Task: estimate the r2SCAN result for the (100) surface of Sr2CoTcO6 (I4/m) (10.9 Å film) (remark: not the ground state).
Answer: net moment 0.20 μB per atom

Task: estimate the r2SCAN result for a (11-20) film of CuLa2NiO6 (approx. thickness 11 Å, N instead of the outermost O) (remark: doubtful).
Answer: net moment 0.20 μB per atom

Task: estimate the HSE06 result for the (101) surface of Fe5Pd2Pt3 (No. 123) (d_slab = 10.6 Å).
Answer: net moment 1.84 μB per atom

Task: estimate the r2SCAN result for the (10-10) surface of CuPtF6 (R-3) (5.8 Å film).
Answer: net moment 0.12 μB per atom

Q: What does HISS give for the (100) surface of Hf2O8TiW (No. 35) (d_slab = 10.0 Å)?
A: The net moment is 0.17 μB per atom.

Q: What does HSE12s give for RuCo2Cu2Al5 (Amm2)?
A: The net moment is 0.32 μB per atom.

Q: What does SOGGA11 give for Fe4In2Ni (No. 12)?
A: The net moment is 1.28 μB per atom.

Q: What does LDA give for the (010) surface of Co6FeGa5 (No. 65) (d_slab = 12.1 Å)?
A: The net moment is 0.43 μB per atom.

Q: What does HSE06 give for ClNU (No. 129)?
A: The net moment is 0.67 μB per atom.

Q: What does HSE06 give for the (010) surface of Ca2O4V (No. 55) (d_slab = 9.2 Å)?
A: The net moment is 0.14 μB per atom.

Task: estimate the PBEsol result for the (100) surface of Cr2MnO8Te (No. 65) (d_slab = 9.5 Å) (remark: not the ground state).
Answer: net moment 0.61 μB per atom

Task: estimate the SOGGA result for Co3Ir3MoNb (No. 38).
Answer: net moment 0.15 μB per atom

Q: What does r2SCAN+rVV10 give for the (001) surface of Ca4FeO5 (I4/m) (9.4 Å film)?
A: The net moment is 0.40 μB per atom.

Task: estimate the HISS result for Ba2TbNbO6 (I4/m).
Answer: net moment 0.60 μB per atom

Q: What does r2SCAN+rVV10 give for the (110) surface of N5Ti2V2Zr (No. 139) (d_slab = 6.4 Å)?
A: The net moment is 0.33 μB per atom.

Task: estimate the HSE06 result for B2CNi2Sm (No. 139).
Answer: net moment 0.77 μB per atom

Task: estimate the PBEsol result for the (110) surface of InTi3 (No. 225) (d_slab = 9.3 Å) (remark: doubtful: the cells may differ in a second way, such as a distortion that only some of them made, so their differences needn't come from the stated change).
Answer: net moment 0.14 μB per atom

Q: What does PBEsol give for FePd8 (No. 139)?
A: The net moment is 0.63 μB per atom.

Q: What does r2SCAN give for the (010) surface of Mn6PdRh5 (No. 65) (d_slab = 12.7 Å)?
A: The net moment is 2.30 μB per atom.

Q: What does HSE06 give for the (11-20) surface of GdOPZn (No. 166) (d_slab = 9.7 Å)?
A: The net moment is 1.75 μB per atom.

Q: What does r2SCAN give for the (110) surface of Nb4VMn5 (P4/mmm) (4.2 Å film) (remark: doubtful)?
A: The net moment is 0.72 μB per atom.

Q: What does HSE06 give for the (110) surface of Al2FeMn (No. 63) (d_slab = 12.2 Å)?
A: The net moment is 1.49 μB per atom.

Q: What does SOGGA give for Co5FeMn (No. 10) (remark: doubtful)?
A: The net moment is 1.11 μB per atom.

Q: What does mBEEF give for the (100) surface of Co2NiAl (I-4m2) (5.4 Å film)?
A: The net moment is 0.88 μB per atom.

Q: What does PBEsol give for the (11-20) surface of Cd2Ho (No. 191) (d_slab = 4.9 Å)?
A: The net moment is 1.17 μB per atom.

Q: What does r2SCAN give for U2AsN2 (P-3m1)?
A: The net moment is 0.60 μB per atom.

Task: estimate the PBEsol+SOC result for the (11-20) surface of Fe3Ga2 (No. 166) (d_slab = 4.0 Å).
Answer: net moment 1.44 μB per atom

Q: What does PBEsol give for the (110) surface of Fe4Pt5 (No. 139) (d_slab = 5.7 Å)?
A: The net moment is 1.60 μB per atom.

Q: What does PBEsol give for the (100) surface of Cr2CoC (Pnma) (7.7 Å film)?
A: The net moment is 0.27 μB per atom.

Task: estimate the PBEsol result for the (110) surface of Fe2IrZr3 (No. 123) (d_slab = 6.8 Å).
Answer: net moment 0.19 μB per atom

Q: What does LDA give for Fe5Si (No. 10)?
A: The net moment is 1.31 μB per atom.

Task: estimate the PBEsol result for the (100) surface of PTeU (No. 139) (d_slab = 6.0 Å).
Answer: net moment 0.56 μB per atom